When Y(Sr) in B1 SrO is calculated with r²SCAN with HSE06 band edges, the (+/0) donor level below the conduction band is 0.02 eV.